DFT results

We ran r2SCAN on Na2SrGeBr6 [R3] and found that its me* is 1.33 m_e.

We ran r²SCAN+D3(BJ) on MgO6S2 [R3] and found that its me* is 0.79 m_e.

When Cd3HgF8 [Pm] is calculated with PBEsol, the me* is 0.31 m_e.

We ran HSE06 on AgAuBa2O4 [C2/m] (remark: doubtful) and found that its me* is 0.55 m_e.